According to LAK on r²SCAN geometries, a Zn atom (neighbours O at 1.90, 1.92, 1.93 and 1.94 Å; nearest metal Zn at 2.89 Å; 4.36 Å from the defect) at an O vacancy holding two H (charge +1; as two H on metals; the missing O was bonded to 4 Zn; nearest metals Zn at 1.8 Å, Zn at 2.1 Å, Zn at 2.5 Å, Zn at 2.8 Å and Ga at 3.4 Å) in amorphous In-Ga-Zn-O (In:Ga:Zn = 1:3:6) (remark: a learned potential made the glass; the structure isn't a minimum in HSE06; the isotropic part lacks core polarization; this form is never the stable one in HSE06) has an a_iso(⁶⁷Zn) of -45.3 MHz, a principal ⁶⁷Zn HFCC (smallest in magnitude) of -32.2 MHz, an intermediate-magnitude ⁶⁷Zn A-tensor principal component of -38.5 MHz and a largest-magnitude principal value of the ⁶⁷Zn hyperfine tensor of -65.1 MHz.
At the r²SCAN+rVV10 level, an unsupported (11-20) slab of corundum-type α-Ga2O3 (space group R-3c) containing 3 cation layers (indexed on a 5.0 × 5.0 × 13.4 Å cell, bare) (remark: not checked against measurements; it may have no barrier to the lower form; only metastable; the k-mesh can miss a band edge) shows an average ionization potential of the two surfaces of 7.41 eV, an electron affinity averaged over both surfaces of 5.29 eV and a calculated Eg (counting any surface states) of 2.1 eV.
According to r²SCAN on r²SCAN+rVV10 geometries, an Al atom (bonded to 2 C and Cl, and to N of the surface) of intact adsorbed AlMe2Cl on β-Si3N4(0001) surface with 6.0 NH2 and 6.0 NH groups per nm² (coverage 0.67 per nm²) has a Bader atomic charge q(Al) in the electronic ground state of 2.33 e, a Bader charge on core-ionised Al, counting the hole's positive charge of 2.45 e and an adsorbate Bader electron gain in the core-hole state (overstates charge transfer) of 0.18.
At the HSE level, a Ge atom (bonded to 4 Si at 2.37 to 2.40 Å; 2.2 Å into the Si0.75Ge0.25 from the interface) in a stack of SiO2/Si0.75Ge0.25(001) strained to Si (remark: one small model of the interface; the alloy is an ordered stand-in) shows a ground-state Ge partial charge from intrinsic atomic orbitals of -0.21 e.
At the r²SCAN-D4//ωB97X-D3(BJ) level, the gas-phase dissociation ZnH(vinyl) → Zn(vinyl) + H (remark: not checked against measurements) shows a ΔE_diss(0 K) of 3.33 eV.
According to RPBE ΔSCF on r²SCAN+rVV10 geometries, a C atom (in C4H10Al; bonded to 3 H and C; one of 2 alike) of reacted AlEt3 (split into C4H10Al (on O) and C2H5 (on Mo)) on Mo(110) with one threefold-site O atom per two top-layer Mo atoms (2×1 periodicity) (coverage 0.89 per nm²) (remark: not checked against measurements; other products may be lower) has a core-level C 1s binding-energy shift (relative to C bonded to 3 H and C in gaseous AlEt3, after adding the adsorbate-free surface's work function) of -1.11 eV.
At the rev-vdW-DF2 level, the band of the symmetric Si-Cl stretch of Cl bonded to Si (mixed with the Ge-Si stretch of Si bonded to three Cl and Ge; skeletal bend at Si bonded to three Cl and Ge; one mode per cell) at the reacting site after the step SiCl2(g) + Cl* → SiCl3* (at a surface Ge atom next to Si) on Cl-passivated Si(001)-2×1 (2.4 nm² cell) (remark: the product may have lower forms) shows a vibrational frequency in the harmonic approximation of 490 1/cm.
At the B3LYP-D4/C-PCM with no outer waters level, the aqueous [Si(H3SiO4)(OH)3] complex (tetrahedral, singlet, ligand bound by 1 O, protonated at O ×3; ligand, in any protonation state: silicate) shows an interatomic distance from Si to the ligand's O donor atom of 1.619 Å, a shortest Si–OH bond length of 1.631 Å and a longest Si–O(hydroxo) distance of 1.636 Å.
At the r²SCAN+rVV10 level, a free-standing (001) film of 6 cation layers cut from antipolar orthorhombic (Pbca) HfO2 (indexed on a 10.0 × 5.2 × 5.0 Å cell, with 2 × (O replaced by 2 F) on each face per 52 Å² cell) (remark: the same calculation in HSE06 missed its lab check; the k-mesh can miss a band edge) shows an ionisation potential from the bulk valence band maximum averaged over the two faces of 9.15 eV.
According to scalar-relativistic r²SCAN, the Cl + Cd system (two neutral atoms in free space) (lowest electronic state found, classical scattering by the repulsive part of the potential, Cd striking Cl at rest, by laboratory energy) (remark: not checked against measurements) has a stopping cross section due to elastic nuclear collisions at 417 eV of 611 eV Å², a stopping cross section due to elastic nuclear collisions at 1251 eV of 1110 eV Å² and a stopping cross section due to elastic nuclear collisions at 4171 eV of 1990 eV Å².
According to GGA-PBEsol, polar orthorhombic (Pca21) HfO2 with Mg on 3.12% of the cation sites and compensating vacancies on 1.56% of the O sites ((111) film at +1% biaxial strain, one quasi-random Hf31MgO63 cell) (remark: not checked against measurements) has an orientationally averaged static dielectric constant, clamped cell of 23.1, a clamped out-of-plane dielectric constant of the film (static) of 22.5, a ⟨ε∞⟩ of 5.05, a clamped static relative permittivity along a (long axis) of 20.3, a constant-strain static dielectric constant, b-axis component of 25.3 and a clamped static relative permittivity along the polar axis c of 23.8.
According to HSE, a vacant Si site next to a substitutional As impurity at the Si site (Va(Si)–As(Si)) in 4H-SiC (space group #186) (4H polytype, charge -1, spin 1, on the quasi-cubic site of Si and the quasi-cubic site of Si, about C1 symmetry, nucleus: C with 3 Si at 1.80 to 1.81 Å, 3.34 Å from the atom with the most spin) has an isotropic HFCC for ¹³C of 40.0 MHz, a ¹³C anisotropic hyperfine parameter b (A∥ = a + 2b) of 9.45 MHz, an atomic spin population (Voronoi partitioning) of 0.214 electrons, a l = 0 projected spin population in the atom's PAW sphere of 0.015 electrons and a net p-electron spin within the atom's projector augmented-wave sphere of 0.109 electrons.
At the ωB97M-V/SMD//B3LYP-D4 level, the intermediate in the aqueous cleavage of the Si-F bond of Si(OH)3-F by acid hydrolysis with H3O⁺ (3 further explicit waters, etchant at 1 mol/L, associative path; at this point: adduct) shows a Wiberg bond order between the central Si and the leaving F of 0.54, a charge of the central Si in Knizia's intrinsic atomic orbital scheme of 1.95 e and an IAO partial charge of the leaving fluorine atom of -0.63 e.
According to RPBE ΔSCF on r²SCAN+rVV10 geometries, a surface Ru atom (bonded to 6 Al and 4 Ru, and to O of the adsorbate; 0.1 Å above the adsorbate-free surface's top heavy atom) beside intact adsorbed H2O2 on clean RuAl(110) (coverage 1.00 per nm²) (remark: its lab check passed, but had no case like this; at best metastable, as a reacted form is lower) has a Ru 3d5/2 core-level shift with respect to the substrate line of 0.15 eV.
According to HISS + transition-state theory with a kT/h prefactor, an O vacancy near the interface of amorphous HfO2 on amorphous In3GaZn2O8 (0.8 Å into the amorphous HfO2 from interface 1, total charge +2, reaction: H in the O vacancy + H on a nearby anion → the vacancy + H2) (remark: one path at one site in one model; may include a change elsewhere in the stack; not checked against measurements) has a log10(k_rev/s⁻¹) with zero-point energy correction at 125 °C of 1.2 and a log10(k_rev/s⁻¹) with zero-point energy correction at 400 °C of 6.2.
According to ωB97M-V//ωB97X-D3(BJ), the gas-phase dissociation Mo(CO)3(PMe3)⁺ → Mo(CO)2(PMe3) + CO⁺ (remark: not checked against measurements) has an energy change on dissociation at 0 K of 9.21 eV.